At the PBEsol level, N_O in Ca1 Cr1 La2 O6 (R3̄) (substituted fraction x = 1/18) shows a density of states N(E) averaged over approximately E_F ± 0.4 eV of 0.288 states/eV per atom, a degree of spin polarisation around E_F of 99.99 %, a total magnetization of the cell of 5 Bohr magnetons and a highest spin magnetic moment among all atomic sites of 1.768 Bohr magnetons.

According to HSE06, Br_N (site 2 of 2) in Al8 C3 N4 (R3̄m) (dopant: Br, 25%) has a density of states N(E) averaged over approximately E_F ± 0.4 eV of 0.085 states/eV per atom.

According to r²SCAN+SOC, Ta2Nb10Sn3As (Pmmm) has a density of states N(E) averaged over approximately E_F ± 0.4 eV of 0.931 states/eV per atom.

According to SOGGA, Fe_Ti in L12 TiRh₃ (substituted fraction x = 1/8) has a density of states N(E) averaged over approximately E_F ± 0.4 eV of 0.929 states/eV per atom, a degree of spin polarisation around E_F of 4.66 %, a total magnetization of the cell of 2.59 Bohr magnetons and a highest spin magnetic moment among all atomic sites of 2.892 Bohr magnetons.

At the r2SCAN level, a neutral Rh-on-Ti antisite in TiIrRhGa (I-4m2) (32-atom cell) shows a density of states N(E) averaged over approximately E_F ± 0.4 eV of 0.313 states/eV per atom.

At the AM05 level, Ge2 La1 Li1 (Pnma) shows a density of states N(E) averaged over approximately E_F ± 0.4 eV of 0.295 states/eV per atom.

At the HSE06 level, Au4 Hf1 Hg1 (C2/m) shows a density of states N(E) averaged over approximately E_F ± 0.4 eV of 0.275 states/eV per atom.

At the HSEsol level, V_Hf× (next to 8 Hf and 4 In) in ordered Hf₃In₀.₅Al₀.₅ (P4/mmm) (periodic cell with 32 atoms) shows a density of states N(E) averaged over approximately E_F ± 0.4 eV of 0.725 states/eV per atom.

At the HISS level, a neutral Sb vacancy (next to 5 La and 1 Y) in La3YSb4 (Cmmm) (32-atom cell) shows a density of states N(E) averaged over approximately E_F ± 0.4 eV of 0.221 states/eV per atom.

According to r2SCAN, a vanadium-for-hafnium substitution (next to 5 Hf, 4 Rh and 4 Zr) in ordered Hf₁.₅Zr₀.₅Rh (P4mm) (substituted fraction x = 1/12) has a density of states N(E) averaged over approximately E_F ± 0.4 eV of 0.701 states/eV per atom.

At the OFR2 level, As1 Ni1 Zn1 (P4/nmm) shows a density of states N(E) averaged over approximately E_F ± 0.4 eV of 0.457 states/eV per atom.

According to r²SCAN+D3(BJ)+SOC, V_Al× (site 4 of 4) in Al8 Hf1 Sc3 (Cm) (periodic cell with 36 atoms) has a density of states N(E) averaged over approximately E_F ± 0.4 eV of 0.549 states/eV per atom.

According to r2SCAN, Ir_Ni (site 1 of 2) in La4 Ni3 O8 (Fmmm) (substituted fraction x = 1/6) has a density of states N(E) averaged over approximately E_F ± 0.4 eV of 0.288 states/eV per atom, a degree of spin polarisation around E_F of -49.43 %, a total magnetization of the cell of 4.114 Bohr magnetons and a highest spin magnetic moment among all atomic sites of 1.091 Bohr magnetons.

At the r²SCAN+rVV10 level, V_Mn× in C1 Ga1 Mn1 Ti1 (P6̄m2) (periodic cell with 32 atoms) shows a density of states N(E) averaged over approximately E_F ± 0.4 eV of 0.464 states/eV per atom, a degree of spin polarisation around E_F of 15.11 %, a total magnetization of the cell of 14.09 Bohr magnetons and a highest spin magnetic moment among all atomic sites of 2.429 Bohr magnetons.

According to optB88-vdW, Sb_Sn (next to 3 In, 4 Ni and 2 Rh) in In3 Ni5 Rh1 Sn3 (Pmm2) (substituted fraction x = 1/6) has a density of states N(E) averaged over approximately E_F ± 0.4 eV of 0.531 states/eV per atom.

At the HSE06 level, Mo1 N1 Ta1 (P4/nmm) shows a density of states N(E) averaged over approximately E_F ± 0.4 eV of 0.215 states/eV per atom.